Calculated properties

r²SCAN+D4 gives triclinic HgZnCd2Mg2Te6 in #1 (remark: doubtful: it includes the strain energy of another functional's geometry) an energy relative to the C2 order with 50% unlike pairs of 0.330 meV/atom.